Formula	Symmetry	Functional	Remark	Elastic constant C11 [GPa]	Elastic constant C12 [GPa]	Elastic constant C13 [GPa]	Elastic constant C33 [GPa]	Elastic constant C44 [GPa]	Elastic constant C66 [GPa]
AlAu5Sr2	I4mm, tetragonal	r2SCAN meta-GGA	elastically unstable	55.1	69.6	44.6	65.4	19.6	22.7